Simulation summary

(10-10) face of AlN whose topmost Al atoms each carry one NH2 and whose topmost N atoms each carry one H, band of the N-H stretch of weakly hydrogen-bonded NH bonded to Al and Hf (one mode per cell) at the reacting site after the step N-H* + Hf(NEtMe)4 → N-Hf(NEtMe)3* + HNEtMe, 0.9 nm² cell | r2SCAN+rVV10 (remark: noisy force constants; the product may have lower forms) | Cartesian force constant between the bond's two atoms (along the bond): 38.1 eV/Å²